1. MgO (space group Fm-3m), in tension along [111], other stresses relaxed: r²SCAN [1-10] lateral strain at a longitudinal tensile strain of 1% -0.1 %, [1-10] lateral strain at a longitudinal tensile strain of 2.5% -0.3 %, [1-10] lateral strain at a longitudinal tensile strain of 5% -0.5 %, [1-10] lateral strain at a longitudinal tensile strain of 7.5% -0.7 %, [1-10] lateral strain at a longitudinal tensile strain of 10% -0.8 %, [1-10] lateral strain at a longitudinal tensile strain of 12.5% -0.8 %
2. Si (space group Fd-3m), ordered alloy with As on 1 of 8 Si sites, neutral Si7As cell of symmetry P-43m, in tension along [111], other stresses relaxed: r²SCAN [1-10] lateral strain at a longitudinal tensile strain of 15% -2.4 %, [1-10] lateral strain at a longitudinal tensile strain of 17.5% -2.6 %, [1-10] lateral strain at a longitudinal tensile strain of 20% -2.7 %, [1-10] lateral strain at a longitudinal tensile strain of 22.5% -2.7 %, [1-10] lateral strain at a longitudinal tensile strain of 25% -2.7 %
3. AlN (space group P63mc), ordered alloy formed by replacing 1 out of every 4 Al atoms with B, wurtzite structure, neutral Al3BN4 cell of symmetry P3m1, B fills whole (0001) planes, in tension along [0001], other stresses relaxed: r²SCAN lateral strain normal to both the tensile axis and [2-1-10] at 15% elongation -1.4 %, lateral strain normal to both the tensile axis and [2-1-10] at 17.5% elongation -1.3 %, lateral strain normal to both the tensile axis and [2-1-10] at 20% elongation -1.2 %
4. Mo (space group Im-3m), under a constant hydrostatic pressure of 8 GPa, in tension along [100], other stresses relaxed, stress and strain counted from the hydrostatic state: r²SCAN [010] lateral strain at a longitudinal tensile strain of 15% -4.3 %
5. Ta (space group Im-3m), in compression along [111], other stresses relaxed: r²SCAN (remark: past the first instability in r2SCAN) transverse strain along [1-10] at 10% compressive strain 4.1 %, transverse strain along [1-10] at 12% compressive strain 5.0 %, transverse strain along [1-10] at 14% compressive strain 5.7 %, transverse strain along [1-10] at 16% compressive strain 6.3 %, transverse strain along [1-10] at 18% compressive strain 7.1 %, transverse strain along [1-10] at 20% compressive strain 7.6 %
6. Ir (space group Fm-3m), under a constant hydrostatic pressure of 8 GPa, in tension along [111], other stresses relaxed, stress and strain counted from the hydrostatic state: r²SCAN [1-10] lateral strain at a longitudinal tensile strain of 1% -0.2 %, [1-10] lateral strain at a longitudinal tensile strain of 2.5% -0.5 %, [1-10] lateral strain at a longitudinal tensile strain of 5% -0.9 %, [1-10] lateral strain at a longitudinal tensile strain of 7.5% -1.2 %
7. TaN (space group P-6m2), WC-type structure, under a constant hydrostatic pressure of 4 GPa, in tension along [0001], other stresses relaxed, stress and strain counted from the hydrostatic state: r²SCAN (remark: past the first instability in r2SCAN) lateral strain normal to both the tensile axis and [2-1-10] at 32.5% elongation -2.2 %, lateral strain normal to both the tensile axis and [2-1-10] at 35% elongation -2.2 %, lateral strain normal to both the tensile axis and [2-1-10] at 37.5% elongation -2.4 %
8. TaLiO3 (space group R3c), LiNbO3-type structure, in tension along [10-10], other stresses relaxed: r²SCAN lateral strain normal to both the tensile axis and [-12-10] at 10% elongation -1.6 %
9. InP (space group F-43m), ordered alloy with Sc on 1 of 8 In sites, neutral In7ScP8 cell of symmetry F-43m, in tension along [111], other stresses relaxed: r²SCAN lateral strain normal to both the tensile axis and [1-10] at 1% elongation -0.3 %, lateral strain normal to both the tensile axis and [1-10] at 2.5% elongation -0.6 %, lateral strain normal to both the tensile axis and [1-10] at 5% elongation -1.2 %, lateral strain normal to both the tensile axis and [1-10] at 7.5% elongation -1.7 %, lateral strain normal to both the tensile axis and [1-10] at 10% elongation -2.1 %, lateral strain normal to both the tensile axis and [1-10] at 12.5% elongation -2.4 %
10. Ru (space group P63/mmc), under a constant hydrostatic pressure of 4 GPa, in tension along [0001], other stresses relaxed, stress and strain counted from the hydrostatic state: r²SCAN (remark: past the first instability in r2SCAN) lateral strain normal to both the tensile axis and [2-1-10] at 10% elongation -1.7 %, lateral strain normal to both the tensile axis and [2-1-10] at 12.5% elongation -2.0 %, lateral strain normal to both the tensile axis and [2-1-10] at 15% elongation -2.4 %, lateral strain normal to both the tensile axis and [2-1-10] at 17.5% elongation -2.9 %, lateral strain normal to both the tensile axis and [2-1-10] at 20% elongation -3.3 %, lateral strain normal to both the tensile axis and [2-1-10] at 22.5% elongation -3.7 %
11. Ge (space group Fd-3m), under a constant hydrostatic pressure of 4 GPa, in tension along [100], other stresses relaxed, stress and strain counted from the hydrostatic state: r²SCAN [010] lateral strain at a longitudinal tensile strain of 15% -3.2 %, [010] lateral strain at a longitudinal tensile strain of 17.5% -3.6 %, [010] lateral strain at a longitudinal tensile strain of 20% -4.1 %, [010] lateral strain at a longitudinal tensile strain of 22.5% -4.6 %, [010] lateral strain at a longitudinal tensile strain of 25% -5.2 %, [010] lateral strain at a longitudinal tensile strain of 27.5% -6.2 %
12. Al (space group Fm-3m), in compression along [110], other stresses relaxed: r²SCAN transverse strain along [001] at 12% compressive strain 4.6 %
13. Rh (space group Fm-3m), in compression along [111], other stresses relaxed: r²SCAN (remark: run without spin, though a magnetic state lies lower at the highest stress; past the first instability in r2SCAN) transverse strain ε⊥ orthogonal to [1-10] and the load under an applied compressive strain of 12% 4.6 %, transverse strain ε⊥ orthogonal to [1-10] and the load under an applied compressive strain of 14% 6.1 %, transverse strain ε⊥ orthogonal to [1-10] and the load under an applied compressive strain of 15% 7.2 %, transverse strain ε⊥ orthogonal to [1-10] and the load under an applied compressive strain of 15.5% 7.7 %, transverse strain ε⊥ orthogonal to [1-10] and the load under an applied compressive strain of 16% 8.3 %, transverse strain ε⊥ orthogonal to [1-10] and the load under an applied compressive strain of 16.5% 8.9 %
14. InAs (space group F-43m), in tension along [100], other stresses relaxed: r²SCAN [010] lateral strain at a longitudinal tensile strain of 30% -7.1 %, [010] lateral strain at a longitudinal tensile strain of 32.5% -7.8 %, [010] lateral strain at a longitudinal tensile strain of 35% -8.6 %, [010] lateral strain at a longitudinal tensile strain of 37.5% -10.1 %
15. CoSi2 (space group Fm-3m), fluorite-type structure, in tension along [111], other stresses relaxed: r²SCAN lateral strain normal to both the tensile axis and [1-10] at 1% elongation -0.3 %, lateral strain normal to both the tensile axis and [1-10] at 2.5% elongation -0.7 %, lateral strain normal to both the tensile axis and [1-10] at 5% elongation -1.4 %, lateral strain normal to both the tensile axis and [1-10] at 7.5% elongation -2.2 %, lateral strain normal to both the tensile axis and [1-10] at 8.8% elongation -2.6 %
16. AlNi (space group Pm-3m), in compression along [100], other stresses relaxed: r²SCAN (remark: past the first instability in r2SCAN) transverse strain along [010] at 12% compressive strain 4.7 %, transverse strain along [010] at 14% compressive strain 5.4 %, transverse strain along [010] at 16% compressive strain 6.0 %, transverse strain along [010] at 18% compressive strain 6.7 %, transverse strain along [010] at 20% compressive strain 7.3 %, transverse strain along [010] at 22% compressive strain 8.0 %
17. SiC (space group P63mc), 4H polytype, in compression along [0001], other stresses relaxed: r²SCAN transverse strain along [2-1-10] at 0.8% compressive strain 0.1 %, transverse strain along [2-1-10] at 2% compressive strain 0.2 %, transverse strain along [2-1-10] at 4% compressive strain 0.4 %, transverse strain along [2-1-10] at 6% compressive strain 0.6 %, transverse strain along [2-1-10] at 8% compressive strain 0.9 %, transverse strain along [2-1-10] at 10% compressive strain 1.3 %
18. Al2O3 (space group R-3c), corundum-type structure, in tension along [10-1-1], other stresses relaxed: r²SCAN lateral strain normal to both the tensile axis and [-12-10] at 1% elongation -0.2 %, lateral strain normal to both the tensile axis and [-12-10] at 2.5% elongation -0.5 %, lateral strain normal to both the tensile axis and [-12-10] at 5% elongation -1.0 %, lateral strain normal to both the tensile axis and [-12-10] at 7.5% elongation -1.4 %, lateral strain normal to both the tensile axis and [-12-10] at 8.8% elongation -1.6 %, lateral strain normal to both the tensile axis and [-12-10] at 10% elongation -1.7 %
19. HfO2 (space group P21/c), baddeleyite structure, axes a < b < c, β = 100°, in compression along [100], other stresses relaxed: r²SCAN transverse strain along [010] at 12% compressive strain 4.3 %, transverse strain along [010] at 14% compressive strain 4.9 %
20. Si3N4 (space group P63/m), β-Si3N4-type structure, in compression along [2-1-10], other stresses relaxed: r²SCAN (remark: the structure may change to another form before the highest stress) transverse strain ε⊥ orthogonal to [0001] and the load under an applied compressive strain of 16% 6.1 %, transverse strain ε⊥ orthogonal to [0001] and the load under an applied compressive strain of 16.2% 6.1 %, transverse strain ε⊥ orthogonal to [0001] and the load under an applied compressive strain of 16.5% 6.2 %, transverse strain ε⊥ orthogonal to [0001] and the load under an applied compressive strain of 17% 6.4 %, transverse strain ε⊥ orthogonal to [0001] and the load under an applied compressive strain of 17.5% 6.7 %, transverse strain ε⊥ orthogonal to [0001] and the load under an applied compressive strain of 18% 6.8 %
21. C (space group P63/mmc), graphitic structure, in tension along [2-1-10], other stresses relaxed: r2SCAN+rVV10 [0001] lateral strain at a longitudinal tensile strain of 1% 0.2 %, [0001] lateral strain at a longitudinal tensile strain of 2.5% 0.4 %, [0001] lateral strain at a longitudinal tensile strain of 5% 0.2 %, [0001] lateral strain at a longitudinal tensile strain of 7.5% -0.1 %, [0001] lateral strain at a longitudinal tensile strain of 10% 0.6 %, [0001] lateral strain at a longitudinal tensile strain of 12.5% 1.0 %
22. TiSrO3 (space group Pm-3m), cubic perovskite structure, in tension along [110], other stresses relaxed: r²SCAN (remark: in r2SCAN the structure is unstable, or nearly so, even before it's strained; run without spin, though a magnetic state lies lower at the highest stress) [001] lateral strain at a longitudinal tensile strain of 15% -2.9 %, [001] lateral strain at a longitudinal tensile strain of 17.5% -3.2 %, [001] lateral strain at a longitudinal tensile strain of 20% -3.5 %, [001] lateral strain at a longitudinal tensile strain of 22.5% -3.8 %, [001] lateral strain at a longitudinal tensile strain of 25% -4.0 %, [001] lateral strain at a longitudinal tensile strain of 27.5% -4.1 %
23. ZnO (space group P63mc), wurtzite structure, in tension along [2-1-10], other stresses relaxed: r²SCAN [0001] lateral strain at a longitudinal tensile strain of 1% -0.3 %, [0001] lateral strain at a longitudinal tensile strain of 2.5% -0.7 %, [0001] lateral strain at a longitudinal tensile strain of 5% -1.4 %, [0001] lateral strain at a longitudinal tensile strain of 7.5% -2.3 %, [0001] lateral strain at a longitudinal tensile strain of 10% -3.3 %, [0001] lateral strain at a longitudinal tensile strain of 12.5% -4.3 %
24. Cu (space group Fm-3m), under a constant hydrostatic tension of 2 GPa, in tension along [111], other stresses relaxed, stress and strain counted from the hydrostatic state: r²SCAN (remark: past the first instability in r2SCAN) [1-10] lateral strain at a longitudinal tensile strain of 12.5% -2.1 %, [1-10] lateral strain at a longitudinal tensile strain of 15% -2.3 %, [1-10] lateral strain at a longitudinal tensile strain of 15.6% -2.4 %, [1-10] lateral strain at a longitudinal tensile strain of 16.2% -2.5 %, [1-10] lateral strain at a longitudinal tensile strain of 17.5% -2.6 %, [1-10] lateral strain at a longitudinal tensile strain of 20% -2.8 %
25. Al2Pt (space group Fm-3m), fluorite-type structure, in tension along [100], other stresses relaxed: r²SCAN (remark: past the first instability in r2SCAN) lateral strain normal to both the tensile axis and [010] at 10% elongation -3.7 %, lateral strain normal to both the tensile axis and [010] at 12.5% elongation -4.6 %, lateral strain normal to both the tensile axis and [010] at 15% elongation -5.5 %, lateral strain normal to both the tensile axis and [010] at 17.5% elongation -6.3 %, lateral strain normal to both the tensile axis and [010] at 20% elongation -7.0 %, lateral strain normal to both the tensile axis and [010] at 22.5% elongation -7.7 %
26. GaAs (space group F-43m), in compression along [111], other stresses relaxed: r²SCAN transverse strain along [1-10] at 12% compressive strain 2.9 %, transverse strain along [1-10] at 14% compressive strain 3.7 %, transverse strain along [1-10] at 16% compressive strain 4.4 %, transverse strain along [1-10] at 18% compressive strain 5.2 %
27. GaN (space group P63mc), wurtzite structure, in tension along [0001], other stresses relaxed: r²SCAN lateral strain normal to both the tensile axis and [2-1-10] at 1% elongation -0.2 %, lateral strain normal to both the tensile axis and [2-1-10] at 2.5% elongation -0.4 %, lateral strain normal to both the tensile axis and [2-1-10] at 5% elongation -0.8 %, lateral strain normal to both the tensile axis and [2-1-10] at 7.5% elongation -1.1 %, lateral strain normal to both the tensile axis and [2-1-10] at 10% elongation -1.2 %, lateral strain normal to both the tensile axis and [2-1-10] at 12.5% elongation -1.3 %
28. Al2Au (space group Fm-3m), fluorite-type structure, in tension along [111], other stresses relaxed: r²SCAN lateral strain normal to both the tensile axis and [1-10] at 1% elongation -0.3 %, lateral strain normal to both the tensile axis and [1-10] at 2.5% elongation -0.8 %, lateral strain normal to both the tensile axis and [1-10] at 5% elongation -1.5 %, lateral strain normal to both the tensile axis and [1-10] at 7.5% elongation -2.1 %, lateral strain normal to both the tensile axis and [1-10] at 10% elongation -2.7 %, lateral strain normal to both the tensile axis and [1-10] at 12.5% elongation -3.3 %
29. AlRu (space group Pm-3m), in compression along [100], other stresses relaxed: r²SCAN (remark: past the first instability in r2SCAN) transverse strain along [010] at 18% compressive strain 7.4 %, transverse strain along [010] at 19% compressive strain 8.5 %
30. W (space group Im-3m), under a constant hydrostatic pressure of 8 GPa, in tension along [111], other stresses relaxed, stress and strain counted from the hydrostatic state: r²SCAN lateral strain normal to both the tensile axis and [1-10] at 1% elongation -0.3 %, lateral strain normal to both the tensile axis and [1-10] at 2.5% elongation -0.7 %, lateral strain normal to both the tensile axis and [1-10] at 5% elongation -1.5 %, lateral strain normal to both the tensile axis and [1-10] at 7.5% elongation -2.2 %, lateral strain normal to both the tensile axis and [1-10] at 10% elongation -2.8 %, lateral strain normal to both the tensile axis and [1-10] at 12.5% elongation -3.4 %
31. AlAs (space group F-43m), in tension along [111], other stresses relaxed: r²SCAN lateral strain normal to both the tensile axis and [1-10] at 15% elongation -1.7 %, lateral strain normal to both the tensile axis and [1-10] at 17.5% elongation -1.7 %, lateral strain normal to both the tensile axis and [1-10] at 18.8% elongation -1.7 %, lateral strain normal to both the tensile axis and [1-10] at 20% elongation -1.7 %
32. TiN (space group Fm-3m), in tension along [100], other stresses relaxed: r²SCAN (remark: past the first instability in r2SCAN) [010] lateral strain at a longitudinal tensile strain of 10% -1.4 %, [010] lateral strain at a longitudinal tensile strain of 12.5% -1.8 %, [010] lateral strain at a longitudinal tensile strain of 15% -2.1 %, [010] lateral strain at a longitudinal tensile strain of 17.5% -2.4 %